We ran r2SCAN molecular dynamics on the recoil ejection of Cl from the surface of aminated monoclinic HfO2(001), with 3.8 bridging NH2 and 3.8 bridging OH per nm², then modified (added HCl: 5.7 per nm²) (kick along the outward normal to the Cl atom, which has no covalent bonds to the surface and lies 0.08 Å below the highest atom, 1.06 nm² cell at 0 K) (remark: not checked against measurements; may be off, as the trajectory didn't conserve energy well) and found that its outward kinetic energy left to the ClH(NH3) once it has escaped (estimated after a recoil of 1.248 eV) is 0.07 eV.